Task: estimate the r2SCAN meta-GGA result for rhombohedral Ga3ScO6 (space group R32, no. 155).
Answer: energy relative to the R3 ordering 9.541 meV/atom

Q: What does vdW-DF-cx give for rhombohedral Sc3GaO6 (space group R-3, no. 148) (remark: doubtful: it includes the strain energy of another functional's geometry)?
A: The energy relative to the R3 ordering is -7.023 meV/atom.

Q: What does GFN1-xTB (tight binding) give for rhombohedral ordered In0.5Ga1.5O3 (space group R-3, no. 148) (R-3 chemical order, 50% hetero-pairs)?
A: The energy relative to the R3 ordering is 6.571 meV/atom.